| Compound | Space group | Case | Functional | Remark | Electron effective mass [m_e] | experimental value |
|---|---|---|---|---|---|---|
| orthorhombic HgS | Pnma, no. 62 | - | PBEsol+D3 | - | 0.33 | HgS (sphalerite, F-43m): electron mass 0.045 m_e |
| beta-As2Te3 | R-3m | sheet, 3 layers | HSE06+D3 | - | 0.06 | - |
| monoclinic HfZrTiS₆ | Cm | - | r2SCAN+D3(BJ) | doubtful | 0.78 | - |
| orthorhombic Ca$_2$MgSbBi | Cmc2$_1$, no. 36 | - | N12-SX | - | 0.27 | - |
| monoclinic In$_2$AlCu$_3$Se$_6$ | C2, no. 5 | - | TASK | - | 0.23 | - |
| CsKPtTe2 | Imm2 | - | HISS | doubtful | 0.47 | - |
| monoclinic Mo$_2$WS$_5$Te | Cm, no. 8 | 2D sheet, 2-layer | HSE12s | - | 0.42 | - |
| monoclinic MoCa$_2$O$_5$ | C2, no. 5 | - | DFT-LDA | doubtful | 6.86 | - |